1. KTlBa2Br6 [R3]: B3PW91 theoretical smallest valence-to-conduction band gap at the same k-point 5.716 eV
2. TaP [R3m]: GGA-PBEsol in-plane ρ0 × λ (⊥ c) 12.09 10⁻¹⁶ Ω m², ρ × λ parallel to the c axis 25.27 10⁻¹⁶ Ω m²
3. 3R-zirconium dichloride [R3m]: r2SCAN+D3(BJ) theoretical Eg 1.0 eV
4. MgNbOsGa [F-43m]: PET-MAD-S 1.6+D3(BJ) (machine-learned potential) bulk modulus 196 GPa
5. NbNi4Ga [C2/m]: HSE06 (remark: doubtful: it relaxed to a cell whose proportions differ from the given one's by over 8%) elastic-constant Debye temperature TD 343.6 K
6. In4GaBP6 [C222], at the lattice parameters of In4GaBAs6: GW (G0W0@r2SCAN) theoretical smallest valence-to-conduction band gap at the same k-point 0.735 eV
7. HgZn2STe2 [I-4m2]: HSE06 a-axis lattice constant 4.276 Å, lattice parameter c 18.14 Å, density ρ 6.196 g/cm3, mean nearest-neighbor separation 2.569 Å, average distance between Hg and its 4 nearest neighbours 2.793 Å
8. zinc cyanamide [I-42d], uniaxial [110] strain of -1%: r²SCAN mean strain normal to the load axis 0.201 %
9. Nb5Si [Cmmm], at the lattice parameters of Nb5Ga: HSE06 average DOS within approximately ±0.2 eV of the Fermi level 0.563 states/eV per atom
10. Ti3C2 [P-3m1]: HSE06 mean atomic volume 12 A^3/atom
11. Ag10PtAu [Fmmm], (100) in-plane biaxial strain of +1.5%: GGA-PBEsol wavenumber of the lowest-lying optical phonon at the Brillouin zone centre (negative if imaginary) 44.06 cm^-1
12. AuCd2AlSe4 [I-42m]: GGA-PBEsol elastic constant C33 72.86 GPa, elastic constant C44 19.08 GPa, Poisson's ratio (Voigt–Reuss–Hill average) 0.378, polycrystalline longitudinal sound velocity 3.637 km/s, isotropic aggregate VS 1.609 km/s, elastic-constant Debye temperature TD 182.8 K
13. strontium hexafluorogermanate [Fm-3m], (111) in-plane biaxial strain of +1.2%: GGA-PBEsol mean atomic volume 19 A^3/atom
14. NiCo3 [Pmmm]: r²SCAN ΔEf 0.0 eV/atom
15. TaBS [R-3m]: r2SCAN+D3(BJ) wavenumber of the lowest-lying optical phonon at the Brillouin zone centre (negative if imaginary) 110.5 cm^-1
16. InGa3P2Sb2 [P3m1]: r2SCAN+D3(BJ)-ATM mean atomic volume 26 A^3/atom
17. LiOsCl6 [P-1]: M08-SO theoretical Eg 5.0 eV
18. LaAg3Au [Imm2]: r²SCAN average distance between Ag and its 9 nearest neighbours 3.009 Å
19. RbAgSe [P6_3/mmc]: GAM (remark: without LO-TO splitting) top zone-centre optical mode 110 cm^-1
20. MgHgSn2P4 [I-4]: vdW-DF-cx conduction-band effective mass 0.05 mₑ
21. Ti3Ge [Pm-3m]: PET-MAD-S 1.6 (machine-learned potential) ΔEf -0.5 eV/atom
22. Au6Sn2BiSb3 [Amm2]: GGA-PBEsol average DOS within approximately ±0.4 eV of the Fermi level 0.452 states/eV per atom, ω_max(Γ) of the simulation cell 146.8 cm^-1, ΔH_mix relative to Au3SnSb2 (I4/mmm) and Au3SnBi2 (I4/mmm) 3.283 meV per atom
23. Zr2WV3 [R-3m]: vdW-DF2 mean atomic volume 18 A^3/atom
24. MgCdS2 [P-4m2]: r²SCAN ΔEf -1.2 eV/atom
25. Zr2ZnGa3 [R-3m]: HSE12s+SOC average DOS within approximately ±0.2 eV of the Fermi level 0.423 states/eV per atom
26. Li2ZnGeSe4 [I-42m]: r2SCAN+SOC ΔEf -0.9 eV/atom
27. KInSiGeO6 [C2]: AK13 conduction-band effective mass 0.51 mₑ
28. CuNiGe4 [R-3m]: AM05 theoretical Eg 0.0 eV
29. Hg2Be2SSe3 [P3m1]: HSE06 theoretical smallest valence-to-conduction band gap at the same k-point 0.924 eV
30. Li2NbAsO6 [R-3]: r2SCAN+D3(BJ)-ATM theoretical Eg 3.2 eV
31. HfCoZn [Cmcm], uniaxial [100] strain of +1.5%: HSE06 (remark: without LO-TO splitting) top zone-centre optical mode 265 cm^-1
32. cobalt digermanide [I4/mcm]: SevenNet-l3i5 (machine-learned potential) mean atomic volume 14 A^3/atom